Calculated properties

reaction Cu(hfac)(vtms)(g) + 11/6 [AlH(CH3)2]3(g) → CuAl2(s) + AlH2(hfac)(g) + 5/2 Al(CH3)3(g) + vtms(g) + 7/2 CH4(g), hfac: hexafluoroacetylacetonate, vtms: vinyltrimethylsilane, SiC5H12
functional: CCSD(T) with measured sublimation enthalpies and rev-vdW-DF2's formation energy of the solid
reaction enthalpy at 298 K: -1.02 eV

overall reaction MoO2Cl2(g) + 10 SiHCl3(g) = MoSi2(s) + 8 SiCl4(g) + 3 H2(g) + 2 H2O(g)
functional: CCSD(T) with measured sublimation enthalpies and rev-vdW-DF2's formation energy of the solid
reaction enthalpy at 298 K: -3.86 eV

reaction Ni(CH2CHCH2)2(g) + 3 SiH3Cl(g) → NiSi2(s) + SiCl3CH2CHCH2(g) + CH3CHCH2(g) + 4 H2(g)
functional: CCSD(T) with measured sublimation enthalpies and rev-vdW-DF2's formation energy of the solid
reaction enthalpy at 298 K: -3.23 eV

reaction Ni(acac)2(g) + SiH3CH3(g) → NiSi(s) + 2 Hacac(g) + 1/5 CH2CCHCCH(g) + 8/5 H2(g), Hacac: acetylacetone (enol), acac: acetylacetonate
functional: ωB97M-V with measured sublimation enthalpies and rev-vdW-DF2's formation energy of the solid
remark: this method missed its lab check
reaction enthalpy at 298 K: -0.23 eV

Ni(CH2CHCH2)2(g) + 12 H2O(g) → Ni(s) + 6 CO2(g) + 17 H2(g)
functional: ωB97M-V with measured sublimation enthalpies
remark: this method missed its lab check
reaction enthalpy at 298 K: 3.37 eV

reaction Co(tmeda)Cl2(g) + 2 SiH(CH3)3(g) → Co(s) + tmeda(g) + 2 SiCl(CH3)3(g) + H2(g), tmeda: tetramethylethylenediamine
functional: ωB97M(2) with measured sublimation enthalpies
remark: the same calculation in ωB97M-V missed its lab check
reaction enthalpy at 298 K: -0.53 eV

reaction Pt(CH3)2(cod)(g) + CH3CH2OH(g) → Pt(s) + cod(g) + CH3CHO(g) + 2 CH4(g), cod: 1,5-cyclooctadiene
functional: ωB97M(2) with measured sublimation enthalpies
remark: the same calculation in ωB97M-V missed its lab check
reaction enthalpy at 298 K: -1.00 eV

reaction ScCp2Cl(g) + 4 Al(CH3)3(g) → Al3Sc(s) + AlCl(g) + 22/5 CpH(g) + 49/5 H2(g)
functional: CCSD(T) with measured sublimation enthalpies and rev-vdW-DF2's formation energy of the solid
reaction enthalpy at 298 K: 8.98 eV

the reaction WO2Cl2(g) + 5/2 Si2H6(g) → WSi2(s) + SiCl2(g) + 2 SiO(g) + 15/2 H2(g)
functional: CCSD(T) with measured sublimation enthalpies and rev-vdW-DF2's formation energy of the solid
reaction enthalpy at 298 K: 0.99 eV

overall reaction WCl5(g) + (5/2) SiH4(g) = W(s) + (5/2) SiCl2(g) + 5 H2(g)
functional: ωB97M(2) with measured sublimation enthalpies
remark: the same calculation in ωB97M-V missed its lab check
reaction enthalpy at 298 K: 0.17 eV

reaction MoCp2Cl2(g) + 5/4 H2O(g) → Mo(s) + 7/4 CpH(g) + 5/4 CO(g) + 2 HCl(g)
functional: CCSD(T) with measured sublimation enthalpies
reaction enthalpy at 298 K: 2.14 eV

reaction Rh(MeCp)(chd)(g) + 11/2 O3(g) → Rh(s) + C6H6(g) + 6 CO2(g) + 9/2 H2O(g), chd: 1,3-cyclohexadiene
functional: ωB97M(2) with measured sublimation enthalpies
remark: the same calculation in ωB97M-V missed its lab check
reaction enthalpy at 298 K: -46.24 eV

the reaction Ti(C6H6)2(g) + 2 SiH2I2(g) → TiSi2(s) + C6H6(g) + 3 C2H2(g) + 2 H2(g) + 4 I(g)
functional: ωB97M(2) with measured sublimation enthalpies and rev-vdW-DF2's formation energy of the solid
remark: the same calculation in ωB97M-V missed its lab check
reaction enthalpy at 298 K: 11.44 eV

the reaction Cu(hfac)(vtms)(g) + 1/2 SiH4(g) → Cu(s) + 1/2 SiH3OC(CF3)(CHC(CF3)(O))(g) + 1/2 Hhfac(g) + vtms(g), Hhfac: hexafluoroacetylacetone (enol), hfac: hexafluoroacetylacetonate, vtms: vinyltrimethylsilane, SiC5H12
functional: ωB97M(2) with measured sublimation enthalpies
remark: the same calculation in ωB97M-V missed its lab check
reaction enthalpy at 298 K: 0.20 eV

formation of solid Ti5Si3 via 5 TiCl4(g) + 32 SiHCl3(g) → Ti5Si3(s) + 29 SiCl4(g) + 16 H2(g)
functional: ωB97M(2) with measured sublimation enthalpies and rev-vdW-DF2's formation energy of the solid
remark: the same calculation in ωB97M-V missed its lab check
reaction enthalpy at 298 K: -0.77 eV

reaction Ru(acac)3(g) + 2 Al(CH3)3(g) → RuAl(s) + Al(acac)(CH3)2(g) + 5/2 CHCCCH(g) + 4 CO(g) + 21/2 H2(g), acac: acetylacetonate
functional: ωB97M(2) with measured sublimation enthalpies and rev-vdW-DF2's formation energy of the solid
remark: the same calculation in ωB97M-V missed its lab check
reaction enthalpy at 298 K: 12.53 eV

reaction 7/2 Ti(N(CH3)2)2Cl2(g) + 1/2 Si2Cl6(g) → TiSi(s) + 5/2 TiCl4(g) + 7 CH3NCH2(g) + 7/2 H2(g)
functional: CCSD(T) with measured sublimation enthalpies and rev-vdW-DF2's formation energy of the solid
reaction enthalpy at 298 K: 9.65 eV

reaction of CoH(PF3)4(g) with 2 SiH3N(CH3)2(g) to give CoSi2(s), 2 HN(CH3)2(g), 4 PF3(g) and 5/2 H2(g)
functional: ωB97M-V with measured sublimation enthalpies and rev-vdW-DF2's formation energy of the solid
remark: this method missed its lab check
reaction enthalpy at 298 K: -0.23 eV

reaction 5 MoH2Cp2(g) + 3 SiH4(g) → Mo5Si3(s) + 10 CpH(g) + 6 H2(g)
functional: CCSD(T) with measured sublimation enthalpies and rev-vdW-DF2's formation energy of the solid
reaction enthalpy at 298 K: -4.19 eV

reaction Ir(CH2CHCH2)3(g) → Ir(s) + 2 CH2CCH2(g) + 3/2 C2H2(g) + 2 H2(g)
functional: CCSD(T) with measured sublimation enthalpies
reaction enthalpy at 298 K: 5.16 eV

the reaction Ru(cymene)(chd)(g) + 5 CH3CH(CH3)OH(g) → Ru(s) + 5 CH3C(CH3)O(g) + 8 C2H4(g), chd: 1,3-cyclohexadiene, cymene: p-cymene
functional: ωB97M-V with measured sublimation enthalpies
remark: this method missed its lab check
reaction enthalpy at 298 K: 5.56 eV

reaction Ta((CH3)3CN)(N(CH3)2)3(g) + 3 [Al(CH3)2Cl]2(g) → Al3Ta(s) + 3 Al(CH3)Cl2(g) + CH3C(CH2)CH3(g) + 3 CH3NCH2(g) + 5/4 C2H4(g) + HCN(g) + 3/2 H2(g) + 11/2 CH4(g)
functional: CCSD(T) with measured sublimation enthalpies and rev-vdW-DF2's formation energy of the solid
reaction enthalpy at 298 K: 7.77 eV

reaction CoCp(CO)2(g) + 2 Si2Cl6(g) + 5/2 H2(g) → CoSi(s) + 3 SiCl4(g) + CH3CH2CH3(g) + C2H2(g) + 2 CO(g)
functional: ωB97M(2) with measured sublimation enthalpies and rev-vdW-DF2's formation energy of the solid
remark: the same calculation in ωB97M-V missed its lab check
reaction enthalpy at 298 K: 1.14 eV

reaction 2 Co(acac)3(g) + 11 Si2Cl6(g) → Co2Si(s) + 21 SiCl2(g) + 9 C2H2(g) + 12 CO(g) + 24 HCl(g), acac: acetylacetonate
functional: ωB97M-V with measured sublimation enthalpies and rev-vdW-DF2's formation energy of the solid
remark: this method missed its lab check
reaction enthalpy at 298 K: 79.65 eV